* Mg₂In₂Se₅ in P3̄m1, #164: PET-MAD-S 1.6+D3(BJ) (machine-learned potential) (remark: without LO-TO splitting) highest zone-center phonon frequency 311 cm-1
* Ca₂MgN₂ in C2/m, #12, -1% equibiaxial strain in (001): DFT (PBEsol) (remark: without LO-TO splitting) highest zone-center phonon frequency 558 cm-1
* SrMgAu₂ in P4/mmm, #123: AM05 (remark: without LO-TO splitting) highest zone-center phonon frequency 216 cm-1
* Mn₂OsAl₃ in P4/mmm, #123: MACE-MPA-0 (machine-learned potential) (remark: without LO-TO splitting) highest zone-center phonon frequency 365 cm-1